DFT results

Within HSE03, Ta4Re in R-3m is found to have an average volume per atom of 17 Å3/atom.

Within r2SCAN+rVV10, Ir6WTi in P4/mmm is found to have an average volume per atom of 14 Å3/atom.

Within DFT (PBEsol), YGe in P2_1/m is found to have an average volume per atom of 22 Å3/atom.

Within r2SCAN meta-GGA, NiSrTeO6 in P312 (+3.6% biaxial strain in the (0001) plane) is found to have an average volume per atom of 14 Å3/atom.